Simulation summary

S substituting for Cu at the (112)[1-10] symmetric tilt grain boundary in θ-CuAl2, one solute atom per 0.83 nm² by RPBE (remark: not checked against measurements; the solute relaxes over 1 Å off that site) → segregation energy from its most stable form, off the lattice sites beside an empty Cu site, in bulk CuAl2 (negative if bound) (most stable site) -0.90 eV